Task: estimate the PBEsol result for W3Ta2Nb [Amm2, orthorhombic].
Answer: average DOS within approximately ±0.2 eV of the Fermi level 0.682 states/eV per atom, Hill shear modulus 83.73 GPa, E_Hill 226.5 GPa, directionally averaged bare plasma frequency 7.293 eV, (ρλ)_avg over directions 7.210 10⁻¹⁶ Ω m² and Poisson's ratio from the Hill-averaged bulk and shear moduli 0.352